We ran HSE06 on the (100) surface of monoclinic HfO2 (P21/c) (15.1 Å film) and found that its mean distance to the nearest neighbour is 2.046 Å, its distance between the film's outermost nuclei is 14.32 Å and its shortest distance between two atoms is 1.949 Å.
We ran r²SCAN on the PtPdRb2O4(010) surface (Amm2, #38) (t_film = 7.3 Å) and found that its mean distance to the nearest neighbour is 2.156 Å, its distance between the film's outermost nuclei is 4.644 Å and its shortest distance between two atoms is 1.949 Å.
We ran r²SCAN on the Sr2AsCl(11-20) surface (R-3m, #166) (t_film = 11.1 Å) and found that its mean distance to the nearest neighbour is 3.007 Å, its distance between the film's outermost nuclei is 9.209 Å and its shortest distance between two atoms is 2.967 Å.
When the MgZn2-type Cd2Ca(10-10) surface (t_film = 15.4 Å) is calculated with r²SCAN, the mean distance to the nearest neighbour is 3.079 Å, the distance between the film's outermost nuclei is 14.25 Å and the shortest distance between two atoms is 2.911 Å.
We ran PBEsol on the CuMgAs(11-20) surface (P63mc, #186) (t_film = 8.2 Å) and found that its mean distance to the nearest neighbour is 2.485 Å, its distance between the film's outermost nuclei is 6.369 Å and its shortest distance between two atoms is 2.416 Å.
When the InTi4(010) surface (Immm, #71) (t_film = 3.9 Å) is calculated with r²SCAN, the mean distance to the nearest neighbour is 2.700 Å, the distance between the film's outermost nuclei is 2.935 Å and the shortest distance between two atoms is 2.660 Å.
We ran r²SCAN+rVV10 on a sheet of SnGeSe3 (P21/c) (2 layers) and found that its mean distance to the nearest neighbour is 2.432 Å, its height between the outermost atoms is 15.01 Å and its mean spacing of the layers is 7.346 Å.
We ran r²SCAN on the YGeS(100) surface (I4/mmm, #139) (t_film = 3.7 Å) and found that its mean distance to the nearest neighbour is 2.528 Å, its distance between the film's outermost nuclei is 3.224 Å and its shortest distance between two atoms is 2.391 Å.